First-principles data

Within HSE06 on r2SCAN geometries, an O atom (bonded to 1 In and 2 Ga; 2.71 Å from the defect) at an O vacancy holding one H (charge -1; as H on metal; the missing O was bonded to 1 In and 2 Ga; nearest metals Ga at 1.7 Å, Ga at 1.9 Å, In at 1.9 Å, In at 3.2 Å and In at 3.3 Å) in amorphous oxide of In and Ga in the atomic ratio 2:1 (remark: such values missed their lab check; a learned potential made the glass; it may ionize in a larger cell; metals trap two of the electrons, and in HSE06 such forms are almost never as stable as charge +1) is found to have a quadrupole coupling C_Q of ¹⁷O of 5.77 MHz.

Mn on Bi's site in Aurivillius-phase SrBi2Ta2O9 (space group Cmc21) (in the growth that favours it most, with chemical potentials relative to the elements of -2.02 eV for Mn and -0.01 eV for Bi) was studied in r2SCAN with HSE06 band edges (remark: not checked against measurements), where its formation energy with Fermi level at valence band top (charge +4) equals -3.46 eV, its formation energy with Fermi level at valence band top (charge +3) equals -2.64 eV, its formation energy with Fermi level at valence band top (charge +2) equals -1.43 eV, its formation energy with Fermi level at valence band top (charge +1) equals -0.55 eV, its formation energy with Fermi level at valence band top (charge 0) equals 0.95 eV and its formation energy with Fermi level at valence band top (charge -1) equals 3.77 eV.

an isolated slab with 4 metal-atom layers built from bulk ferroelectric Pca21 HfO2 in the (110) orientation (polar axis ∥ c, adsorbate-free) was studied in HSE06 on r2SCAN+rVV10 geometries (remark: not checked against measurements; it may have no barrier to the lower form; only metastable), where its surface energy (mean of both faces) equals 1.58 J/m2, its energy relative to the bulk monoclinic (P21/c) phase equals 974.1 meV per cation and its magnitude of the difference between its faces' vacuum levels equals 0.00 eV.

Within r²SCAN, dissolved Ni in NbN (space group P-6m2) (rich limits set by the pure elements or spontaneous vacancies, ignoring other compounds) (remark: this method missed its lab check) is found to have an equilibrium activation energy of diffusion by Nb vacancies, from its most stable site (Nb-rich) of 5.52 eV, an equilibrium activation energy of diffusion by N vacancies, from its most stable site (Nb-rich) of 5.16 eV, an equilibrium activation energy of diffusion by Nb vacancies, from its most stable site (N-rich) of 2.86 eV and an equilibrium activation energy of diffusion by N vacancies, from its most stable site (N-rich) of 13.14 eV.

Within HISS, a Ga-site vacancy close to the SiO2/GaN(1-100) interface (in GaN, 4.3 Å from interface 2, bonded to 4 N atoms) (remark: one site in one model; shallow levels aren't counted; the defect moves or rebonds away from this site) is found to have a stable charge with the Fermi level at the VBM of GaN of 4 e and a stable charge with the Fermi level at the CBM of GaN of -3 e.

Within RPBE//rev-vdW-DF2, SiH2Cl2(ads) → SiH2Cl(ads) + Cl(ads) over Cl-precovered (6.9 per nm²) Ni/Si-terminated NiSi(111) (supercell area of 1.16 nm²) (remark: the layer rearranges into a higher form than its reference, and a lower one may exist) is found to have a reverse activation barrier from the separately adsorbed products of 1.29 eV.

Within HSE06 on r2SCAN geometries, substitutional Ge_(1−x)Zn_x (Fd-3m, x = 3.12%, [Zn] = 1.4×10²¹ cm⁻³) (regularly spaced neutral dopants, constrained to the pristine r2SCAN cell, no SO coupling, CBM assigned to the L point) (remark: this method missed its lab check; the band edge that is followed isn't the host's outermost in this method) is found to have a calculated change in the band gap (undoped host with as many holes in jellium) of -0.034 eV.

The titanium-oxygen pair (Ti_Si–O_i) in 4H-SiC (global-minimum configuration found for each charge state) was studied in HSE06 (remark: not checked against measurements), where its relaxation volume (charge -2, Fermi level at the valence band top) equals 14.8 Å³, its relaxation volume (charge -2, Fermi level at the conduction band bottom) equals 14.1 Å³, its slope of the formation energy with tensile biaxial strain in the (001) plane (charge -2, Fermi level at the valence band top) equals -331 meV/%, its slope of the formation energy with tensile strain under uniaxial stress along [100] (charge -2, Fermi level at the valence band top, minimum over orientations) equals -135 meV/% and its slope of the formation energy with tensile strain under uniaxial stress along [100] (charge -2, Fermi level at the valence band top, maximum over orientations) equals -123 meV/%.

V_S near the interface of amorphous HfO2 deposited on monolayer MoS2 (1.5 Å into the monolayer MoS2 from interface 2, total charge +1, reaction: H in the S vacancy → the vacancy + H on a nearby anion) was studied in r2SCAN+rVV10 + transition-state theory with a kT/h prefactor (remark: one path at one site in one model; the products have a lower arrangement; not checked against measurements), where its log10 of the zero-point-corrected reverse rate per second (at 125 °C) equals -14.8 and its log10 of the zero-point-corrected reverse rate per second (at 400 °C) equals -3.3.

Within HSE06 (relaxed in HSE06), missing oxygen atom in amorphous In-Si oxide with an In-to-Si atomic ratio of 5:1 (remark: a learned potential made the glass; not checked against measurements) is found to have a standard deviation over sites of the lowest single-hop barrier (charge +2, the vacancy moves) of 0.43 eV.

Within r²SCAN, an O atom (of a hydroxyl; neighbours Zn at 1.94 Å (which has 4 O), Zn at 2.11 Å (4 O); H at 0.974 Å; 0.97 Å from the defect) at interstitial H (charge -1; as a hydroxyl; nearest metals Zn at 2.4 Å, Ga at 2.6 Å, Zn at 2.6 Å, Ga at 2.6 Å and Zn at 3.0 Å) in amorphous Ga-Zn oxide (Ga:Zn = 1:2) (remark: such values missed their lab check; a learned potential made the glass; metals trap two of the electrons, and in HSE06 such forms are almost never as stable as charge +1; the sign means little, as η is near 1) is found to have a quadrupole coupling C_Q of ¹⁷O of 5.53 MHz and a field-gradient asymmetry η of 0.89.

An N atom (in C12H31GaN3; bonded to 2 C and Ga; accepting an H bond from O) of reacted Ga(NEt2)3 (turned into C12H31GaN3 (with H from the slab, on O)) on OH-terminated α-cristobalite SiO2(101) bearing 4.9 single Si–OH groups per square nanometer (θ = 0.61 nm⁻²) was studied in r2SCAN ΔSCF on r2SCAN+rVV10 geometries (remark: not checked against measurements; other products may be lower), where its core-level N 1s binding-energy shift (relative to N bonded to 2 C and Ga in gaseous Ga(NEt2)3) equals 0.54 eV, its initial-state part of the N 1s shift (relative to N bonded to 2 C and Ga in gaseous Ga(NEt2)3) equals 1.15 eV and its final-state (screening) part of the N 1s shift (relative to N bonded to 2 C and Ga in gaseous Ga(NEt2)3) equals -0.61 eV.

Rhenium diffusion via vacancies in NbC (space group Fm-3m, #225) (Nb-substitutional, in a pair with V_Nb, rich limits at Δμ_i = 0 or zero vacancy formation energy, whichever is reached first, without other compounds) was studied in r²SCAN (remark: this method missed its lab check; diffusion in real samples may be far faster), where its activation energy of diffusion with equilibrium vacancies (Nb-rich) equals 7.16 eV and its activation energy of diffusion with equilibrium vacancies (C-rich) equals 7.10 eV.

the bond-breaking step MoOCl4* → MoCl4* + O* on chlorine-precovered molybdenum (321), 7.2 Cl nm⁻² (supercell area of 1.11 nm²) was studied in harmonic transition-state theory on rev-vdW-DF2 (remark: this method missed its lab check on clean surfaces' barriers; an adsorbed state may be short-lived; it may split as it lands; the layer rearranges into a higher form than its reference, and a lower one may exist; further bonds break past the saddle), where its log10 of the forward rate constant in s⁻¹ (200 °C) equals 12.3, its log10 of the forward rate constant in s⁻¹ (300 °C) equals 12.4 and its log10 of the forward rate constant in s⁻¹ (400 °C) equals 12.4.

Within harmonic transition-state theory on RPBE//rev-vdW-DF2, the reaction Ir(cod)(Cp)* → Ir(cyclo[CCH2CH2CHCHCH2CH2CH])(Cp)* + H* on Ir(111) precovered with 5.6 NH per nm² (1.61 nm² cell, cod: 1,5-cyclooctadiene) (remark: the layer has a lower arrangement that the search missed; the layer rearranges into a higher form than its reference, and a lower one may exist; the search may have missed a lower arrangement of the layer; may be too fast, as any rise to the separated fragments isn't counted) is found to have a log10 of the reaction probability per collision from the gas (300 °C, if the layer doesn't block it) of -24.7.

Within RPBE on rescaled rev-vdW-DF2 geometries, a single Rh-for-Ir substitution 0.6 Å under the terminating Si plane of IrSi(011) (c > a > b cell setting) (remark: the same calculation in rev-vdW-DF2 missed its lab check on pure metals) is found to have a substitution energy (Rh taken from solid Rh, Ir returned to solid Ir) of -0.32 eV and a segregation energy (from the like site 3.5 Å deep, negative if this site is favored) of 0.01 eV.

V_O near the a-SiO2/β-Ga2O3(-201) interface (1.0 Å into the β-Ga2O3 from interface 1, at a site bonded to 3 Ga + 1 Si) was studied in r²SCAN (remark: one site in one model; not converged with the cell's size; the same calculation in HSE06 missed its lab check), where its transition level above valence band of β-Ga2O3 (+2/0) equals 2.79 eV.

Cadmium diffusion via vacancies in MoP (space group P-6m2, #187) (on the P sublattice, in a pair with one P vacancy) was studied in r²SCAN (remark: not checked against measurements), where its solute-vacancy binding energy (positive if they attract) equals 0.07 eV.

atomic H on the Si-terminated MnP-type RhSi(011) surface (axes b < a < c, the most weakly bound atom of an adsorbed layer of 10.1 H atoms/nm² (8 per cell), with the others left on the surface, most stable site) was studied in rev-vdW-DF2, where its largest displacement of a host atom (in the cell, from all its H atoms together) equals 0.24 Å and its strain energy of the host lattice (in the cell, from all its H atoms together) equals 0.80 eV.

Within PW6B95-D3(BJ)//ωB97X-D3(BJ), the metathesis reaction Ti(CH3)Cl3 + Al(C2H5)3 → Ti(C2H5)(CH3)Cl2 + Al(C2H5)2Cl in the gas phase (remark: not checked against measurements) is found to have a reaction enthalpy at 298 K of -8.7 kJ/mol.

the product complex of the gas-phase ligand exchange MoH(O)2Cl + AlH3 → MoH2(O)2 + AlH2Cl (singlet) was studied in r2SCAN-D4//ωB97X-D3(BJ) (remark: not checked against measurements), where its enthalpy at 298 K relative to the separated reactants equals -168.3 kJ/mol.

Al_Ga near the a-Al2O3/a-InGa3Zn2O8 interface (distance to interface 1 = 1.1 Å, in a-InGa3Zn2O8, O coordination number 4) was studied in HSE06 (remark: one site in one model; shallow levels aren't counted; includes a wider rearrangement of the stack), where its stable charge across the gap of amorphous InGa3Zn2O8 equals 0.00 e.

Within BEEF-vdW on rescaled rev-vdW-DF2 geometries, Ta_Ti defect at a depth of 4.6 Å in Si/Ti-terminated C54-TiSi2(131) (lattice parameters a < b < c) (remark: the same calculation in rev-vdW-DF2 missed its lab check on pure metals) is found to have a substitution energy (Ta taken from solid Ta, Ti returned to solid Ti) of 0.17 eV.

Within r2SCAN+rVV10, an N atom (bonded to O of the surface) of reacted NF3 (split into NO (with O from the slab, with no bond to the surface) and 3 × F (on Ti)) on hydroxylated (001) face of anatase-phase TiO2 bearing 4.7 terminal OH groups per square nanometer (θ = 0.78 nm⁻²) (remark: the real surface's full reconstruction is left out; other products may be lower) is found to have a bond length N-O (to the surface) of 1.09 Å and a height above the adsorbate-free surface's top heavy atom of 1.2 Å.